Computed values

Compound; Symmetry; Theory; Result; measured
monoclinic Ag₂HgI₄; No. 4; DFT-r2SCAN; "density ρ 5.61 g/cm^3; E_coh 1.92 eV atom⁻¹"; Ag2HgI4 (I-4): density 6.1 g/cm³ (298 K)
BaPbSb; R-3m; r2SCAN+rVV10; "density ρ 6.04 g/cm^3; energy relative to competing phases 269 meV/atom; E_coh 3.27 eV atom⁻¹; total density of states (TDOS) at EF 0.94 per eV per atom"; -